Computed values

compound	space group	case	method	remark	result
amorphous indium gallium zinc oxide with an atomic ratio of In:Ga:Zn = 1:1:4	-	O atom (bonded to 2 In and 2 Zn at 2.01 to 2.15 Å), defect-free, quenched sample 5	r2SCAN meta-GGA	such values missed their lab check; a learned potential made the glass	¹⁷O quadrupolar coupling constant C_Q 1.85 MHz; EFG asymmetry parameter η 0.77
Mo(acac)2 adsorbed on Mo(111)	-	acac: acetylacetonate	optB88-vdW//rev-vdW-DF2	the same calculation in rev-vdW-DF2 missed its lab check	formation energy (reference phases: Mo(s), CH4(g), H2O(g), H2(g)) 4.80 eV
ZnTe	F-43m	vacancy of Te next to a vacancy of Te, in its lowest form at each charge	HSE06 hybrid DFT	it may have changed its form; not checked against measurements	formation energy relative to the unstrained crystal at +2% biaxial strain in the (001) plane, most stable orientation, defect charge 0 4 meV
dititanium nitride	P4_2/mnm	Fe in an interstitial position	PBEsol on r²SCAN geometries	not checked against measurements	E_sol(Fe) vs. bulk Fe 3.13 eV
Al-site Ti at the commensurate RuAl(110)/3C-SiC(111) heterointerface, Si-terminated on the SiC side	-	substituting for Al 3.1 Å from the interface plane, one solute atom per 1.64 nm², matched at 13:20 surface cells, rotated by 16.1°, SiC strained by 0.8% and -1.3%	r2SCAN meta-GGA	not checked against measurements; an idealized interface, with no sites tried inside the SiC; the host has moments that may be an artifact	energy of the segregated solute minus that of the solute on a substitutional site in bulk RuAl -0.04 eV
(-111) facet of monoclinic HfO2 hydroxylated to 2.3 terminal and 2.3 bridging OH sites per nm²	-	band of the Hf-O stretch of OH bonded to two Hf (mixed with the antisymmetric W-F stretch of F bonded to Hf and W; antisymmetric Hf-O stretch of O bonded to three Hf and W; the lower in wavenumber of 2 such; one mode per cell) at the reacting site after the step O-H* + WF6 → O-WF5* + HF, 1.3 nm² cell	r²SCAN+rVV10	not checked against measurements; other bonds also changed, which the equation doesn't show; the product may have lower forms; less sure, as it couples to atoms that were held	per-cell infrared absorption intensity for light polarized normal to the surface 0.1 km/mol
layered hexagonal (held flat) AlN with Ca on 16.7% of the cation sites and Ti on 16.7% of the cation sites	-	clamped to the wurtzite phase's (0001) plane at -1% biaxial strain, one quasi-random Al32Ca8Ti8N48 cell	DFT-LDA	not checked against measurements	lattice parameter a 3.197 angstrom; c-axis length 4.499 angstrom
InCl2(H2O)–NH2 in an aqueous environment	-	before any attack on the bond shown by the dash	B3LYP-D4/C-PCM	-	In–N_LG distance (LG: leaving group) 2.212 angstrom
non-crystalline Nb2O5	-	reaction Nb-O + HF → Nb-F + H-O of one molecule with one Nb-O bond, at one 1.9 Å bond picked as typical, with the attacked Nb bonded to 6 O, and the leaving O to 3 Nb at angles of 106° and 131° to the bond	PBE0-D3(BJ) on r²SCAN+rVV10 geometries	a learned potential made the glass; the attacked bond doesn't fully break	calculated transition-state band gap at Γ 4.90 eV; calculated Eg(Γ) of the product cell 4.91 eV
bare (0001) surface of α-Al2O3	-	reaction Al* + 3 HCl(g) + en(g) → Al vacancy holding 3 H + AlCl3(en)(g) (en = ethylenediamine) at a top Al atom (originally bonded to 3 O), 1.37 nm² cell	ωB97M-V//r²SCAN+rVV10	not checked against measurements	overall reaction energy, normalized per atom removed -3.28 eV
amorphous In-Ga-Zn oxide (In:Ga:Zn = 2:3:1)	-	O atom (bonded to 1 In, 1 Ga and 2 Zn; 2.67 Å from the defect) at interstitial H (charge -1; as H on metal; nearest metals In at 1.7 Å, Zn at 2.7 Å, Zn at 2.9 Å, Ga at 3.3 Å and Ga at 3.8 Å)	r2SCAN meta-GGA	such values missed their lab check; a learned potential made the glass; usually not the lowest form at this charge; includes a lasting rearrangement of the glass	¹⁷O quadrupolar coupling constant C_Q -1.57 MHz; EFG asymmetry parameter η 0.63
CH2 adsorbed on Al-terminated D023-ZrAl3(110)	-	-	r²SCAN+rVV10//rev-vdW-DF2	the same calculation in rev-vdW-DF2 missed its lab check	formation energy referenced to gas-phase CH4 and H2 0.43 eV
La atom occupying an Pd site in amorphous Pd80Si20	-	mean over sites	r2SCAN meta-GGA	not checked against measurements; a learned potential made the glass	substitutional formation energy referenced to bulk La and bulk Pd -1.03 eV
water-induced Si–N bond scission in aqueous SiF3-N(CH3)SiH3 (a molecular model of SiCN)	-	3 further explicit waters, in pure water, associative path	r²SCAN-D4/SMD//B3LYP-D4	this method missed its lab check; no saddle was found, so a constrained structure stands in for it	TS3 free energy vs. free reactants (Si-N bond rupture, 25 °C) -21.1 kJ mol⁻¹
bare (110) facet of GaSb	-	etch step (*F)2GaF2 → the surface without it + GaF3(g) (GaF3 leaving; once the site has reacted with 3 F2), 1.58 nm² cell	rev-vdW-DF2//r²SCAN+rVV10	not checked against measurements; other bonds change too	ΔEr for forming the separated products 1.57 eV
gallium zinc oxide (amorphous, 1 Ga per 5 Zn)	-	O atom (bonded to 4 Zn at 1.85 to 2.07 Å), defect-free, quenched sample 6	r2SCAN meta-GGA	such values missed their lab check; a learned potential made the glass	¹⁷O quadrupolar coupling constant C_Q 2.40 MHz; EFG asymmetry parameter η 0.79
purple plague	Fm-3m	pair made of O in an interstitial position and a vacant Al site	DFT (PBEsol)	not checked against measurements; a lower pair with a displaced host atom isn't counted; a host atom left its site as it relaxed; only metastable, as the same atoms are lower as a pair	relative formation energy of O (most stable site = 0) under extreme Au-rich conditions, at which a native defect forms at no energy cost 1.17 eV; relative formation energy of O (most stable site = 0) under extreme Al-rich conditions, at which a native defect forms at no energy cost 2.85 eV; formation energy above that of the most favorable O site, for chemical potentials at the middle of their allowed range 1.60 eV
bixbyite indium oxide	-	pair made of a substitutional W impurity at the In site and a vacant In site, charge +1, spin 1/2, on the In site with 6 O at a mean 2.18 Å and the In site with 6 O at a mean 2.19 Å, about C1 symmetry, nucleus: In with 6 O at 2.10 to 2.27 Å, 2.22 Å from the atom with the most spin	HSE06 hybrid DFT	this charge is never the stable one; the isotropic part lacks core polarization	¹¹⁵In isotropic hyperfine constant -73.0 MHz; axial component of the ¹¹⁵In hyperfine tensor, (A∥ − a_iso)/2 -2.57 MHz
wurtzite GaN	P63mc	interstitial Si, charge +2, no free-carrier scattering, 1e20 defects/cm³, averaged over directions	r²SCAN + T-matrix and Boltzmann transport	this method missed its lab check on dopants that give free carriers; the defect's scattering is probably a little low; its structure depends on the supercell's size	lattice thermal conductivity reduction at room temperature 57 %; extra thermal resistivity at room temperature 5.6 m K/kW
diamond cubic Si	Fd-3m	Au on Si's site next to In on Si's site, charge -1, spin 1/2, about Cs symmetry, nucleus: Au with 3 Si at 2.35 to 2.39 Å and 1 In at 2.74 Å, part of the defect, 2.38 Å from the atom with the most spin	PBEsol on HSE06 geometries	-	N↑ − N↓ in the atom's Voronoi cell 0.139 electrons
beta-gallium oxide	C2/m	pair made of a substitutional Al impurity at the Ga site and a vacant O site, on the Ga site with 6 O neighbours at a mean 2.00 Å and the O site with 4 Ga neighbours at a mean 2.01 Å, net spin 0 μB at charge +2 and 1 μB at charge +1, in a metastable form at charge +1	DD-r²SCAN	one charge is never the lowest (negative U); it has rearranged away from the named sites; the pair isn't bound at some charges; such values missed their lab check	vertical photoionisation energy for electron release from charge state +1 2.10 eV
bare monoclinic ZrO2(-111)	-	band of the C-H stretch of CH3 bonded to N (the lower in wavenumber of 2 such; one mode per cell) at the reacting site after the step SiMe3(NMe2) → SiMe3* + NMe2*, 1.3 nm² cell	rev-vdW-DF2	not checked against measurements; the product may have lower forms	per-cell infrared absorption intensity for light polarized normal to the surface 9.9 km/mol
gas-phase dissociative ionization e⁻ + SbH2(OSiMe3) → SbH(OSiMe3)⁺ + H + 2 e⁻	-	-	ωB97M-V//ωB97X-D3(BJ)	not checked against measurements	thermochemical threshold at 0 K 10.23 eV
fluorinated m-ZrO2(-111), F areal density 18.0 × 10¹⁴ cm⁻²	-	reaction Zr* + 4 F* + 4 SiCl4(g) → Zr vacancy + ZrCl4(g) + 4 SiFCl3(g) at a top Zr atom (originally bonded to 6 F; already out on the surface, 6.4 Å from its lattice site), in a rebuilt form of the surface, 1.33 nm² cell	ωB97M-V//r²SCAN+rVV10	r2SCAN+rVV10 missed its lab check on which materials etch; the surface has many rebuilt forms, and lower ones may exist; the surface is metastable, as it has a lower form	overall reaction energy, normalized per atom removed 1.32 eV